PBE run on (110) 3C-carborundum surface (space group F4̄3m), 9.2 Å film, hydrogen-capped finished: z_max − z_min of the non-H nuclei in the slab = 7.711 Å, minimum interatomic distance excluding H atoms = 1.875 Å
r²SCAN run on (101̄0) ordered Si₀.₅Ge₀.₅ surface (space group P6₃mc), 6.8 Å film, hydrogen-capped finished: z_max − z_min of the non-H nuclei in the slab = 5.629 Å, minimum interatomic distance excluding H atoms = 2.347 Å